Calculated properties

r2SCAN meta-GGA gives Tb3OsO7 (space group Cmcm) a per-atom electron population of the occupied Tb(5d) states of 1.2, a centroid of the occupied Tb 5d PDOS (E_VBM = 0) of -3.51 eV, a per-atom electron population of the occupied Os(5d) states of 5.2, a centroid of the occupied Os 5d PDOS (E_VBM = 0) of -4.33 eV, a per-atom electron population of the occupied O(2p) states of 4.9 and a centroid of the occupied O 2p PDOS (E_VBM = 0) of -3.20 eV.
r2SCAN meta-GGA gives rhombohedral Y₂Ag₃Cd₃ (space group #160) a per-atom electron population of the occupied Y(4d) states of 2.6, an EF-referenced center of mass of the occupied Y 4d partial DOS of -1.92 eV, a per-atom electron population of the occupied Ag(4d) states of 9.8, an EF-referenced center of mass of the occupied Ag 4d partial DOS of -5.06 eV, a per-atom electron population of the occupied Cd(4d) states of 9.9 and an EF-referenced center of mass of the occupied Cd 4d partial DOS of -9.00 eV.
r2SCAN+U gives monoclinic NiP₅O₁₄ (space group #14) a per-atom electron population of the occupied Ni(3d) states of 8.1, a centroid of the occupied Ni 3d PDOS (E_VBM = 0) of -1.84 eV, a per-atom electron population of the occupied P(3p) states of 1.1, a centroid of the occupied P 3p PDOS (E_VBM = 0) of -6.12 eV, a per-atom electron population of the occupied O(2p) states of 4.9 and a centroid of the occupied O 2p PDOS (E_VBM = 0) of -3.35 eV.
r2SCAN+rVV10 predicts that orthorhombic C₂H₃ClCuN (space group #62) has a per-atom electron population of the occupied Cu(3d) states of 9.8, a centroid of the occupied Cu 3d PDOS (E_VBM = 0) of -0.83 eV, a per-atom electron population of the occupied C(2p) states of 2.7, a centroid of the occupied C 2p PDOS (E_VBM = 0) of -6.74 eV, a per-atom electron population of the occupied N(2p) states of 3.7 and a centroid of the occupied N 2p PDOS (E_VBM = 0) of -5.79 eV.
r2SCAN meta-GGA predicts that cubic Sr₃Pd₄In₄ (space group #217) has a per-atom electron population of the occupied Pd(4d) states of 9.4, an EF-referenced center of mass of the occupied Pd 4d partial DOS of -3.09 eV, a per-atom electron population of the occupied In(5s) states of 1.4, an EF-referenced center of mass of the occupied In 5s partial DOS of -5.60 eV, a per-atom electron population of the occupied In(5p) states of 2.4 and an EF-referenced center of mass of the occupied In 5p partial DOS of -2.11 eV.
r2SCAN+rVV10 predicts that triclinic C₂₄H₂₂Cl₂N₄O₆ (space group #2) has a per-atom electron population of the occupied C(2p) states of 2.5, a centroid of the occupied C 2p PDOS (E_VBM = 0) of -5.91 eV, a per-atom electron population of the occupied H(1s) states of 0.6, a centroid of the occupied H 1s PDOS (E_VBM = 0) of -6.67 eV, a per-atom electron population of the occupied O(2p) states of 4.5 and a centroid of the occupied O 2p PDOS (E_VBM = 0) of -4.09 eV.
r2SCAN+rVV10 predicts that orthorhombic C₁₀H₇ClO (space group #33) has a per-atom electron population of the occupied C(2p) states of 2.8, a centroid of the occupied C 2p PDOS (E_VBM = 0) of -5.16 eV, a per-atom electron population of the occupied H(1s) states of 0.7, a centroid of the occupied H 1s PDOS (E_VBM = 0) of -6.42 eV, a per-atom electron population of the occupied O(2p) states of 4.6 and a centroid of the occupied O 2p PDOS (E_VBM = 0) of -5.76 eV.
r2SCAN meta-GGA gives monoclinic Fe₅Pd₅Pt₂ (space group #12) a per-atom electron population of the occupied Fe(3d) states of 6.5, an EF-referenced center of mass of the occupied Fe 3d partial DOS of -3.41 eV, a per-atom electron population of the occupied Pd(4d) states of 9.3, an EF-referenced center of mass of the occupied Pd 4d partial DOS of -3.13 eV, a per-atom electron population of the occupied Pt(5d) states of 9.1 and an EF-referenced center of mass of the occupied Pt 5d partial DOS of -3.58 eV.
r2SCAN+rVV10 predicts that cubic Tl₃TaS₄ (space group #217) has a per-atom electron population of the occupied Tl(6s) states of 1.9, a centroid of the occupied Tl 6s PDOS (E_VBM = 0) of -3.57 eV, a per-atom electron population of the occupied Tl(6p) states of 1.0, a per-atom electron population of the occupied Ta(5d) states of 3.6, a per-atom electron population of the occupied S(3p) states of 4.5 and a centroid of the occupied S 3p PDOS (E_VBM = 0) of -1.61 eV.
r2SCAN meta-GGA gives tetragonal NiPdZn₂ (space group #123) a per-atom electron population of the occupied Ni(3d) states of 9.1, an EF-referenced center of mass of the occupied Ni 3d partial DOS of -1.51 eV, a per-atom electron population of the occupied Pd(4d) states of 9.6, an EF-referenced center of mass of the occupied Pd 4d partial DOS of -3.61 eV, a per-atom electron population of the occupied Zn(3d) states of 10 and an EF-referenced center of mass of the occupied Zn 3d partial DOS of -7.46 eV.
r2SCAN meta-GGA predicts that tetragonal Sr₂ZrNbO₆ (space group #123) has a per-atom electron population of the occupied Zr(4d) states of 1.9, an EF-referenced center of mass of the occupied Zr 4d partial DOS of -6.57 eV, a per-atom electron population of the occupied Nb(4d) states of 2.9, an EF-referenced center of mass of the occupied Nb 4d partial DOS of -5.66 eV, a per-atom electron population of the occupied O(2p) states of 5.1 and an EF-referenced center of mass of the occupied O 2p partial DOS of -5.71 eV.
r2SCAN meta-GGA gives tetragonal Cs₂UO₄ (cesium monouranate) (space group #139) a per-atom electron population of the occupied O(2p) states of 4.7 and a centroid of the occupied O 2p PDOS (E_VBM = 0) of -2.12 eV.
r2SCAN meta-GGA gives La2Ag4ZnGa3 (space group P-4m2) a per-atom electron population of the occupied La(5d) states of 2.2, an EF-referenced center of mass of the occupied La 5d partial DOS of -2.03 eV, a per-atom electron population of the occupied La(4f) states of 0.1, an EF-referenced center of mass of the occupied La 4f partial DOS of -1.53 eV, a per-atom electron population of the occupied Ag(4d) states of 9.7 and an EF-referenced center of mass of the occupied Ag 4d partial DOS of -5.23 eV.
r2SCAN+rVV10 gives C14H20CoN8O8 (space group P-1) a per-atom electron population of the occupied N(2p) states of 3.1, a centroid of the occupied N 2p PDOS (E_VBM = 0) of -5.56 eV, a per-atom electron population of the occupied H(1s) states of 0.5 and a centroid of the occupied H 1s PDOS (E_VBM = 0) of -7.92 eV.
r2SCAN+rVV10 predicts that SrAg2GeSe4 (space group I222) has a per-atom electron population of the occupied Ag(4d) states of 9.8, a centroid of the occupied Ag 4d PDOS (E_VBM = 0) of -4.65 eV, a per-atom electron population of the occupied Ge(4s) states of 1.3, a centroid of the occupied Ge 4s PDOS (E_VBM = 0) of -11.03 eV, a per-atom electron population of the occupied Ge(4p) states of 2.3 and a per-atom electron population of the occupied Se(4p) states of 4.8.
r2SCAN+rVV10 gives monoclinic Tl₅InO₄ (space group #12) a per-atom electron population of the occupied Tl(6s) states of 1.6, a centroid of the occupied Tl 6s PDOS (E_VBM = 0) of -4.19 eV, a per-atom electron population of the occupied Tl(6p) states of 0.9, a centroid of the occupied Tl 6p PDOS (E_VBM = 0) of -3.26 eV, a per-atom electron population of the occupied In(5s) states of 0.6 and a centroid of the occupied In 5s PDOS (E_VBM = 0) of -5.00 eV.
r2SCAN meta-GGA gives monoclinic Ag₆ClF₅ (space group #12) a per-atom electron population of the occupied Ag(4d) states of 9.9, a centroid of the occupied Ag 4d PDOS (E_VBM = 0) of -1.74 eV, a per-atom electron population of the occupied Cl(3p) states of 5.5, a centroid of the occupied Cl 3p PDOS (E_VBM = 0) of -3.85 eV, a per-atom electron population of the occupied F(2p) states of 5.7 and a centroid of the occupied F 2p PDOS (E_VBM = 0) of -4.06 eV.
r2SCAN meta-GGA predicts that tetragonal LaNiRhAs₂ (space group #129) has a per-atom electron population of the occupied La(5d) states of 2.2, a per-atom electron population of the occupied La(4f) states of 0.2, an EF-referenced center of mass of the occupied La 4f partial DOS of -2.18 eV, a per-atom electron population of the occupied Ni(3d) states of 8.8, an EF-referenced center of mass of the occupied Ni 3d partial DOS of -2.43 eV and a per-atom electron population of the occupied Rh(4d) states of 8.3.
r2SCAN+U+rVV10 gives C4H20Cl4CoN2O4 (space group P-1) a per-atom electron population of the occupied N(2p) states of 3.9, a centroid of the occupied N 2p PDOS (E_VBM = 0) of -7.86 eV, a per-atom electron population of the occupied H(1s) states of 0.5, a centroid of the occupied H 1s PDOS (E_VBM = 0) of -6.30 eV, a per-atom electron population of the occupied Co(3d) states of 7.2 and a centroid of the occupied Co 3d PDOS (E_VBM = 0) of -2.20 eV.
r2SCAN+U gives rhombohedral Fe₃CrSb₂(PO₄)₆ (space group #146) a per-atom electron population of the occupied Sb(5p) states of 1.3, a centroid of the occupied Sb 5p PDOS (E_VBM = 0) of -4.67 eV, a per-atom electron population of the occupied P(3p) states of 1.0, a centroid of the occupied P 3p PDOS (E_VBM = 0) of -5.55 eV, a per-atom electron population of the occupied O(2p) states of 5.1 and a centroid of the occupied O 2p PDOS (E_VBM = 0) of -3.47 eV.
r2SCAN meta-GGA gives orthorhombic Na₂TiSnF₈ (space group #65) a per-atom electron population of the occupied Ti(3d) states of 1.7, a centroid of the occupied Ti 3d PDOS (E_VBM = 0) of -6.07 eV, a per-atom electron population of the occupied Sn(5s) states of 1.8, a centroid of the occupied Sn 5s PDOS (E_VBM = 0) of -3.54 eV, a per-atom electron population of the occupied Sn(5p) states of 0.6 and a centroid of the occupied Sn 5p PDOS (E_VBM = 0) of -4.77 eV.
r2SCAN+rVV10 gives tetragonal Fr₅Br₄F (space group #79) a per-atom electron population of the occupied Br(4p) states of 5.8, a centroid of the occupied Br 4p PDOS (E_VBM = 0) of -0.33 eV, a per-atom electron population of the occupied F(2p) states of 5.8 and a centroid of the occupied F 2p PDOS (E_VBM = 0) of -1.07 eV.
r2SCAN meta-GGA gives VWRh2 (space group P4/mmm) a per-atom electron population of the occupied V(3d) states of 3.8, an EF-referenced center of mass of the occupied V 3d partial DOS of -1.84 eV, a per-atom electron population of the occupied W(5d) states of 4.9, an EF-referenced center of mass of the occupied W 5d partial DOS of -2.89 eV, a per-atom electron population of the occupied Rh(4d) states of 8.2 and an EF-referenced center of mass of the occupied Rh 4d partial DOS of -3.27 eV.
r2SCAN meta-GGA predicts that tetragonal Ca₂CrNi₃P₄ (space group #115) has a per-atom electron population of the occupied Cr(3d) states of 5.1, an EF-referenced center of mass of the occupied Cr 3d partial DOS of -2.47 eV, a per-atom electron population of the occupied Ni(3d) states of 8.9, an EF-referenced center of mass of the occupied Ni 3d partial DOS of -2.54 eV, a per-atom electron population of the occupied P(3p) states of 4.0 and an EF-referenced center of mass of the occupied P 3p partial DOS of -4.32 eV.